Simulation summary

| compound | system | method | remark | thermodynamic charge-state transition energy (+2/+1) measured from the valence band top of amorphous InGaZnO4 [eV] | energy from the +2/+1 transition level up to the amorphous InGaZnO4 CBM [eV] | thermodynamic charge-state transition energy (+2/+1) measured from the valence band top of amorphous SiO2 [eV] | energy from the +2/+1 transition level up to the amorphous SiO2 CBM [eV] | thermodynamic charge-state transition energy (+1/0) measured from the valence band top of amorphous InGaZnO4 [eV] | energy from the +1/0 transition level up to the amorphous InGaZnO4 CBM [eV] |
|---|---|---|---|---|---|---|---|---|---|
| a-SiO2/a-InGaZnO4 interface with a nearby oxygen vacancy | 2-coordinated site (all Si) in amorphous SiO2, 5.6 Å away from interface 1 | HSE06 | one site in one model; one charge is only metastable; not converged with the cell's size; this method missed its lab check | 3.46 | -0.83 | 4.21 | 3.26 | 3.64 | -1.02 |